First-principles data

HS2IO8 in P2_1/c
functional: r2SCAN+rVV10
mean atoms-in-molecules (AIM) charge on H: 0.68 e
mean atoms-in-molecules (AIM) charge on S: 3.99 e
mean atoms-in-molecules (AIM) charge on I: 1.77 e
mean atoms-in-molecules (AIM) charge on O: -1.30 e

LaMn6As4 in P-6m2
functional: r2SCAN meta-GGA
mean atoms-in-molecules (AIM) charge on La: 1.49 e
mean atoms-in-molecules (AIM) charge on Mn: 0.66 e
mean atoms-in-molecules (AIM) charge on As: -1.36 e

Ca3BiP in P2/m
functional: r2SCAN+rVV10
mean atoms-in-molecules (AIM) charge on Ca: 1.39 e
mean atoms-in-molecules (AIM) charge on Bi: -2.03 e
mean atoms-in-molecules (AIM) charge on P: -2.14 e

YZn3N3 in P6_3/mmc
functional: r2SCAN meta-GGA
mean atoms-in-molecules (AIM) charge on Y: 1.98 e
mean atoms-in-molecules (AIM) charge on Zn: 1.01 e
mean atoms-in-molecules (AIM) charge on N: -1.67 e

CoRh3Ir4 in C2/m
functional: r2SCAN meta-GGA
mean atoms-in-molecules (AIM) charge on Co: 0.54 e
mean atoms-in-molecules (AIM) charge on Rh: 0.04 e
mean atoms-in-molecules (AIM) charge on Ir: -0.17 e

CsRb2AlBi2 in Ibam
functional: r2SCAN+rVV10
mean atoms-in-molecules (AIM) charge on Cs: 0.65 e
mean atoms-in-molecules (AIM) charge on Rb: 0.72 e
mean atoms-in-molecules (AIM) charge on Al: 1.22 e
mean atoms-in-molecules (AIM) charge on Bi: -1.66 e

YScCS in P6_3mc
functional: r2SCAN meta-GGA
mean atoms-in-molecules (AIM) charge on Y: 1.85 e
mean atoms-in-molecules (AIM) charge on Sc: 1.79 e
mean atoms-in-molecules (AIM) charge on C: -2.22 e
mean atoms-in-molecules (AIM) charge on S: -1.42 e

MnSnO3 in R-3c
functional: r2SCAN+U
mean atoms-in-molecules (AIM) charge on Mn: 1.51 e
mean atoms-in-molecules (AIM) charge on Sn: 2.60 e
mean atoms-in-molecules (AIM) charge on O: -1.37 e

tetragonal europium vanadate in I4_1/amd
functional: r2SCAN meta-GGA
mean atoms-in-molecules (AIM) charge on Eu: 2.21 e
mean atoms-in-molecules (AIM) charge on V: 2.26 e
mean atoms-in-molecules (AIM) charge on O: -1.12 e

Mg3PtAu2Ga3 in P-62m
functional: r2SCAN meta-GGA
mean atoms-in-molecules (AIM) charge on Mg: 1.62 e
mean atoms-in-molecules (AIM) charge on Pt: -1.80 e
mean atoms-in-molecules (AIM) charge on Au: -1.81 e
mean atoms-in-molecules (AIM) charge on Ga: 0.19 e

Hf2Rh2BiAs in Pm
functional: r2SCAN meta-GGA
mean atoms-in-molecules (AIM) charge on Hf: 1.71 e
mean atoms-in-molecules (AIM) charge on Rh: -1.23 e
mean atoms-in-molecules (AIM) charge on Bi: -0.31 e
mean atoms-in-molecules (AIM) charge on As: -0.65 e

K2CeUTe4 in P2/m
functional: r2SCAN+rVV10
mean atoms-in-molecules (AIM) charge on K: 0.79 e
mean atoms-in-molecules (AIM) charge on Ce: 1.72 e
mean atoms-in-molecules (AIM) charge on U: 1.73 e
mean atoms-in-molecules (AIM) charge on Te: -1.26 e

vacancy-ordered double perovskite potassium hexachlorotitanate(IV)
functional: r2SCAN+rVV10
mean atoms-in-molecules (AIM) charge on K: 0.89 e
mean atoms-in-molecules (AIM) charge on Ti: 2.11 e
mean atoms-in-molecules (AIM) charge on Cl: -0.65 e

CsMgCo2Br8 in P-1
functional: r2SCAN+U+rVV10
mean atoms-in-molecules (AIM) charge on Cs: 0.86 e
mean atoms-in-molecules (AIM) charge on Mg: 1.72 e
mean atoms-in-molecules (AIM) charge on Co: 1.11 e
mean atoms-in-molecules (AIM) charge on Br: -0.60 e

LaCuF6 in R-3m
functional: r2SCAN meta-GGA
mean atoms-in-molecules (AIM) charge on La: 2.46 e
mean atoms-in-molecules (AIM) charge on Cu: 1.76 e
mean atoms-in-molecules (AIM) charge on F: -0.70 e

LaPdGa3 in I4mm
functional: r2SCAN meta-GGA
mean atoms-in-molecules (AIM) charge on La: 1.53 e
mean atoms-in-molecules (AIM) charge on Pd: -1.08 e
mean atoms-in-molecules (AIM) charge on Ga: -0.15 e

AuInSn in P4_2/mmc
functional: r2SCAN meta-GGA
mean atoms-in-molecules (AIM) charge on Au: -1.04 e
mean atoms-in-molecules (AIM) charge on In: 0.57 e
mean atoms-in-molecules (AIM) charge on Sn: 0.47 e

Ba2Pt4ZnAs3 in P-4m2
functional: r2SCAN meta-GGA
mean atoms-in-molecules (AIM) charge on Ba: 1.31 e
mean atoms-in-molecules (AIM) charge on Pt: -0.71 e
mean atoms-in-molecules (AIM) charge on Zn: 0.45 e
mean atoms-in-molecules (AIM) charge on As: -0.07 e

C10H7BrN2 in P2_1/c
functional: r2SCAN+rVV10
mean atoms-in-molecules (AIM) charge on C: 0.18 e
mean atoms-in-molecules (AIM) charge on H: 0.15 e
mean atoms-in-molecules (AIM) charge on N: -1.34 e
mean atoms-in-molecules (AIM) charge on Br: -0.11 e

Zr4AlAs in P4/mcc
functional: r2SCAN meta-GGA
mean atoms-in-molecules (AIM) charge on Zr: 0.71 e
mean atoms-in-molecules (AIM) charge on Al: -1.32 e
mean atoms-in-molecules (AIM) charge on As: -1.54 e

RbK2CdBr5 in I4/mcm
functional: r2SCAN+rVV10
mean atoms-in-molecules (AIM) charge on Rb: 0.87 e
mean atoms-in-molecules (AIM) charge on K: 0.85 e
mean atoms-in-molecules (AIM) charge on Cd: 1.00 e
mean atoms-in-molecules (AIM) charge on Br: -0.71 e

Sc3Te in Pnma
functional: r2SCAN meta-GGA
mean atoms-in-molecules (AIM) charge on Sc: 0.66 e
mean atoms-in-molecules (AIM) charge on Te: -1.98 e

Cu2AgSn in Fm-3m
functional: r2SCAN meta-GGA
mean atoms-in-molecules (AIM) charge on Cu: 0.00 e
mean atoms-in-molecules (AIM) charge on Ag: -0.14 e
mean atoms-in-molecules (AIM) charge on Sn: 0.15 e

calcium gallium sulfide in P2_1/c
functional: r2SCAN meta-GGA
mean atoms-in-molecules (AIM) charge on Ca: 1.58 e
mean atoms-in-molecules (AIM) charge on Ga: 1.33 e
mean atoms-in-molecules (AIM) charge on S: -1.06 e